Relaxed structures from a DFT study of the reaction SiHCl3* → SiCl3* + H* on Si-terminated Mo3Si(110) precovered with 14.8 F per nm²

They can include metastable forms and reference structures, such as a clean host or a free molecule. Learned potentials proposed many of the starting structures, and made any amorphous part.

A slab (F20Mo48Si24), relaxed in rev-vdW-DF2 with the first 32 atoms held:
92
Lattice="11.9807 0 0 -3.9936 11.2955 0 0 0 25" pbc="T T F"
Si 5.99 0 6
Si 9.984 1.412 6
Si 1.997 2.824 6
Si 5.99 4.236 6
Si -1.997 5.648 6
Si 1.997 7.06 6
Si 5.99 8.472 6
Si -1.997 9.884 6
Mo 0.499 0.706 6.865
Mo 3.494 0.706 6.865
Mo -0.499 3.53 6.865
Mo 8.486 3.53 6.865
Mo 4.493 6.354 6.865
Mo 7.488 6.354 6.865
Mo 0.499 9.178 6.865
Mo 3.494 9.178 6.865
Mo 7.987 0.706 7.729
Mo 5.99 2.118 7.729
Mo 3.994 3.53 7.729
Mo 1.997 4.942 7.729
Mo 0 6.354 7.729
Mo -1.997 7.766 7.729
Mo 7.987 9.178 7.729
Mo 5.99 10.589 7.729
Mo 1.498 2.118 8.594
Mo 10.483 2.118 8.594
Mo 6.489 4.942 8.594
Mo 9.485 4.942 8.594
Mo 2.496 7.766 8.594
Mo 5.491 7.766 8.594
Mo -1.498 10.589 8.594
Mo 1.498 10.589 8.594
Si 3.993 1.444 9.418
Si 7.98 2.821 9.415
Si 0.033 4.238 9.414
Si 3.985 5.637 9.423
Si 8.004 7.079 9.409
Si 0.01 8.473 9.438
Si 4.006 9.909 9.411
Si 0.016 0.031 9.472
Mo -1.449 6.416 10.264
Mo 6.528 9.265 10.282
Mo 9.479 0.667 10.401
Mo 6.547 0.807 10.407
Mo 5.456 3.485 10.402
Mo 2.559 3.587 10.411
Mo 1.461 6.323 10.395
Mo -2.526 9.135 10.403
Mo 5.994 6.404 11.043
Mo 0.053 10.617 11.04
Mo 9.988 3.579 11.052
Mo 7.987 4.974 11.101
Mo 3.981 7.787 11.132
Mo 2.003 9.272 11.097
Mo 2.01 0.673 11.173
Mo 0.016 2.134 11.179
Mo 4.371 1.957 11.98
Mo 7.662 2.303 11.979
Mo 0.33 4.842 11.974
Mo 3.678 5.094 11.983
Mo 8.399 7.646 12.002
Mo -0.46 7.751 11.977
Mo 4.431 10.419 11.98
Mo 7.497 10.602 12.034
Si 9.972 5.628 12.772
Si 5.96 8.441 12.764
Si 1.572 2.546 13.21
Si 1.893 10.818 13.195
Si 10.542 1.932 13.303
Si 6.697 4.836 13.313
Si 2.671 7.515 13.327
Si -1.717 10.548 13.321
F 8.881 1.688 13.649
F 5.496 1.115 13.713
F 3.211 2.793 13.706
F 5.063 4.677 13.705
F 1.035 7.434 13.708
F -1.117 8.99 13.674
F 1.145 4.12 13.843
F 10.852 0.405 13.937
F 7.019 3.291 13.906
F 2.933 5.93 13.876
F -3.238 10.032 13.866
F 3.473 10.921 13.89
F 9.822 5.507 14.384
F 5.971 8.218 14.372
F 1.238 10.08 14.457
F 1.14 1.772 14.552
F 10.759 2.887 14.567
F 7.138 5.718 14.568
F 3.219 8.258 14.627
F -1.125 11.239 14.632
